compound & system & theory & E$_{surf}$ [J/m2] \\
\hline
ringwoodite (dimagnesium silicate) & (110) surface & r2SCAN meta-GGA & 1.91 \\